DFT results

Q: What does HSE06-D3(BJ)//r2SCAN+rVV10 give for a full inhibitor layer of butanethiol (bound by BuSH + OH* → C4H9S* + H2O) on amorphous MoO₃, OH coverage 4.1 nm⁻² (native MoOx model) (1.46 nm² surface unit cell, packing density 4.1 molecules/nm²) (remark: r2SCAN+rVV10 missed its lab check on layers' densities and losses; one patch of a glass that a learned potential made; the full layer is unfavourable at 200 °C and 100 Pa; this layer may not form)?
A: The mean reaction energy per molecule is -0.29 eV and the energy change on re-adsorption of the most loosely bound inhibitor molecule is 0.03 eV.

Task: estimate the RPBE//r2SCAN+rVV10 result for a full inhibitor layer of ethanol (bound by EtOH → C2H5O* + ½ H2) on Cu(111) (clean surface) (1.48 nm² surface unit cell, packing density 4.7 molecules/nm²) (remark: r2SCAN+rVV10 missed its lab check on layers' densities and losses).
Answer: mean reaction energy per molecule 0.72 eV and energy change on re-adsorption of the most loosely bound inhibitor molecule 1.07 eV

Q: What does RPBE//r2SCAN+rVV10 give for a full inhibitor layer of pentanenitrile (bound by BuCN → C5H8N* + ½ H2) on Ru(0001) (clean surface) (1.57 nm² surface unit cell, packing density 2.5 molecules/nm²) (remark: r2SCAN+rVV10 missed its lab check on layers' densities and losses)?
A: The mean reaction energy per molecule is 0.71 eV and the energy change on re-adsorption of the most loosely bound inhibitor molecule is 1.34 eV.

Task: estimate the rev-vdW-DF2//r2SCAN+rVV10 result for a full inhibitor layer of bis(dimethylamino)dimethylsilane (bound by SiMe2(NMe2)2 + H* → SiC4H12N* + C2H7N) on disordered RuO₂ layer on Ru(0001), with 3.8 OH per nm² (a model of ruthenium's native oxide) (1.57 nm² surface unit cell, packing density 1.9 molecules/nm²) (remark: r2SCAN+rVV10 missed its lab check on layers' densities and losses; its electronic state is in doubt; one patch of a glass that a learned potential made).
Answer: mean reaction energy per molecule -1.04 eV and energy change on re-adsorption of the most loosely bound inhibitor molecule -0.98 eV

Q: What does rev-vdW-DF2//r2SCAN+rVV10 give for a full inhibitor layer of CF3C2H4SH (bound by CF3C2H4SH + OH* → C3H4SF3* + H2O) on amorphous SiO₂ with 4.1 OH/nm² (1.45 nm² surface unit cell, packing density 3.4 molecules/nm²) (remark: r2SCAN+rVV10 missed its lab check on layers' densities and losses; one patch of a glass that a learned potential made; the full layer is unfavourable at 200 °C and 100 Pa; the slab has a lower form; this layer may not form)?
A: The mean reaction energy per molecule is 0.39 eV and the energy change on re-adsorption of the most loosely bound inhibitor molecule is 0.46 eV.

Task: estimate the ωB97M-V//r2SCAN+rVV10 result for a full inhibitor layer of benzotriazole (bound by benzotriazole + OH* → C6H4N3* + H2O) on amorphous Al₂O₃ with 7.2 OH/nm² (1.11 nm² surface unit cell, packing density 3.6 molecules/nm²) (remark: r2SCAN+rVV10 missed its lab check on layers' densities and losses; one patch of a glass that a learned potential made; the slab has a lower form).
Answer: mean reaction energy per molecule -0.54 eV and energy change on re-adsorption of the most loosely bound inhibitor molecule -0.28 eV

Q: What does HSE06-D3(BJ)//r2SCAN+rVV10 give for a full inhibitor layer of 3-hexyne (bound by hexyne + H* → C6H11*) on Si(100)-(2×1), with one H on each dimer atom (1.18 nm² cell, 3.4 molecules per nm²) (remark: r2SCAN+rVV10 missed its lab check on layers' densities and losses; this layer may not form)?
A: The mean reaction energy per molecule is -2.22 eV and the energy change on re-adsorption of the most loosely bound inhibitor molecule is -2.12 eV.

Task: estimate the HSE06-D3(BJ)//r2SCAN+rVV10 result for a full inhibitor layer of butanethiol (bound by BuSH + OH* → C4H9S* + H2O) on hydroxylated hexagonal La2O3(0001), with 10.0 OH per nm² (1.20 nm² cell, 5.8 molecules per nm²) (remark: r2SCAN+rVV10 missed its lab check on layers' densities and losses; the slab has a lower form).
Answer: mean reaction energy per molecule -0.42 eV and energy change on re-adsorption of the most loosely bound inhibitor molecule -0.28 eV

Task: estimate the optB88-vdW//r2SCAN+rVV10 result for a full inhibitor layer of thiophene (bound by thiophene → C4H4S*) on W(110) (clean surface) (1.48 nm² surface unit cell, packing density 2.7 molecules/nm²) (remark: r2SCAN+rVV10 missed its lab check on layers' densities and losses).
Answer: mean reaction energy per molecule -3.60 eV and energy change on re-adsorption of the most loosely bound inhibitor molecule -2.87 eV

Q: What does ωB97M-V//r2SCAN+rVV10 give for a full inhibitor layer of bis(dimethylamino)dimethylsilane (bound by SiMe2(NMe2)2 + H* → SiC4H12N* + C2H7N) on amorphous HfO2 with 6.7 OH per nm² (1.19 nm² cell, 1.7 molecules per nm²) (remark: r2SCAN+rVV10 missed its lab check on layers' densities and losses; one patch of a glass that a learned potential made; sensitive to the site; the full layer is bonded otherwise than a lone molecule)?
A: The mean reaction energy per molecule is -1.33 eV and the energy change on re-adsorption of the most loosely bound inhibitor molecule is -1.30 eV.

Task: estimate the optB88-vdW//r2SCAN+rVV10 result for a full inhibitor layer of butylphosphonic acid (bound by BuPO3H2 + OH* → PC4H10O3* + H2O) on monoclinic ZrO₂(1̄11), hydroxylated (4.5 bridging OH per nm²) (1.33 nm² surface unit cell, packing density 4.5 molecules/nm²) (remark: r2SCAN+rVV10 missed its lab check on layers' densities and losses).
Answer: mean reaction energy per molecule -1.78 eV and energy change on re-adsorption of the most loosely bound inhibitor molecule -1.59 eV

Task: estimate the r2SCAN+rVV10 result for a full inhibitor layer of acetic acid (bound by AcOH + OH* → C2H3O2* + H2O) on amorphous WO₃ with 4.1 × 10¹⁴ OH/cm² (model of W native oxide) (1.46 nm² surface unit cell, packing density 3.4 molecules/nm²) (remark: this method missed its lab check on layers' densities and losses; another form might fill its gaps; one patch of a glass that a learned potential made).
Answer: mean reaction energy per molecule 0.07 eV and energy change on re-adsorption of the most loosely bound inhibitor molecule 0.26 eV

Task: estimate the ωB97M-V//r2SCAN+rVV10 result for a full inhibitor layer of trimethoxy(phenyl)silane (bound by SiPh(OMe)3 + H* → SiC8H11O2* + CH4O) on a-Si₃N₄ surface bearing 4.3 NH₂ groups and 4.3 NH groups per nm² (1.16 nm² surface unit cell, packing density 1.7 molecules/nm²) (remark: r2SCAN+rVV10 missed its lab check on layers' densities and losses; one patch of a glass that a learned potential made; the slab has a lower form; this layer may not form).
Answer: mean reaction energy per molecule -0.55 eV and energy change on re-adsorption of the most loosely bound inhibitor molecule -0.51 eV

Task: estimate the optB88-vdW//r2SCAN+rVV10 result for a full inhibitor layer of ethanol (bound by EtOH → C2H5O* + ½ H2) on Mo(110) (clean surface) (1.54 nm² surface unit cell, packing density 5.9 molecules/nm²) (remark: r2SCAN+rVV10 missed its lab check on layers' densities and losses).
Answer: mean reaction energy per molecule -1.66 eV and energy change on re-adsorption of the most loosely bound inhibitor molecule -1.03 eV

Q: What does optB88-vdW//r2SCAN+rVV10 give for a full inhibitor layer of acetic acid (bound by AcOH + OH* → C2H3O2* + H2O) on amorphous TiO2 with 4.1 OH per nm² (1.46 nm² cell, 4.1 molecules per nm²) (remark: r2SCAN+rVV10 missed its lab check on layers' densities and losses; one patch of a glass that a learned potential made)?
A: The mean reaction energy per molecule is -0.28 eV and the energy change on re-adsorption of the most loosely bound inhibitor molecule is -0.27 eV.

Q: What does r2SCAN+rVV10 give for a full inhibitor layer of trimethoxy(propyl)silane (bound by Si(nPr)(OMe)3 + H* → SiC5H13O2* + CH4O) on amorphous Ta2O5 with 4.7 OH per nm² (1.27 nm² cell, 1.6 molecules per nm²) (remark: this method missed its lab check on layers' densities and losses; one patch of a glass that a learned potential made; the slab has a lower form)?
A: The mean reaction energy per molecule is -1.16 eV and the energy change on re-adsorption of the most loosely bound inhibitor molecule is -1.05 eV.

Task: estimate the HSE06-D3(BJ)//r2SCAN+rVV10 result for a full inhibitor layer of aniline (bound by aniline + OH* → C6H6N* + H2O) on Cu native-oxide surrogate, Cu₂O(100) with 5.6 bridging OH per square nanometer (1.43 nm² surface unit cell, packing density 4.2 molecules/nm²) (remark: r2SCAN+rVV10 missed its lab check on layers' densities and losses).
Answer: mean reaction energy per molecule -0.61 eV and energy change on re-adsorption of the most loosely bound inhibitor molecule -0.71 eV

Task: estimate the optB88-vdW//r2SCAN+rVV10 result for a full inhibitor layer of butanethiol (bound by BuSH + OH* → C4H9S* + H2O) on native oxide of Co metal (wurtzite CoO(0001) model, 5.7 bridging OH groups per nm²) (1.40 nm² surface unit cell, packing density 5.7 molecules/nm²) (remark: r2SCAN+rVV10 missed its lab check on layers' densities and losses; this method nearly closes the oxide's gap).
Answer: mean reaction energy per molecule -1.08 eV and energy change on re-adsorption of the most loosely bound inhibitor molecule -1.21 eV

Q: What does RPBE//r2SCAN+rVV10 give for a full inhibitor layer of 3-hexyne (bound by hexyne → C6H9* + ½ H2) on clean TiN(100) (1.78 nm² surface unit cell, packing density 2.8 molecules/nm²) (remark: r2SCAN+rVV10 missed its lab check on layers' densities and losses; its electronic state is in doubt)?
A: The mean reaction energy per molecule is 0.82 eV and the energy change on re-adsorption of the most loosely bound inhibitor molecule is 1.53 eV.

Q: What does optB88-vdW//r2SCAN+rVV10 give for a full inhibitor layer of (dimethylamino)trimethylsilane (bound by SiMe3(NMe2) + H* → SiC3H9* + C2H7N) on amorphous InGaZnO₄ with 6.9 OH/nm² (1.16 nm² surface unit cell, packing density 3.4 molecules/nm²) (remark: r2SCAN+rVV10 missed its lab check on layers' densities and losses; one patch of a glass that a learned potential made; the slab has a lower form)?
A: The mean reaction energy per molecule is -0.95 eV and the energy change on re-adsorption of the most loosely bound inhibitor molecule is -0.62 eV.

Task: estimate the rev-vdW-DF2//r2SCAN+rVV10 result for a full inhibitor layer of (dimethylamino)trimethylsilane (bound by SiMe3(NMe2) + H* → SiC3H9* + C2H7N) on wurtzite-phase ZnO(0001) hydroxylated to a coverage of 5.6 bridge-bonded OH per nm² (1.44 nm² surface unit cell, packing density 2.8 molecules/nm²) (remark: r2SCAN+rVV10 missed its lab check on layers' densities and losses; this layer may not form).
Answer: mean reaction energy per molecule -0.98 eV and energy change on re-adsorption of the most loosely bound inhibitor molecule -1.08 eV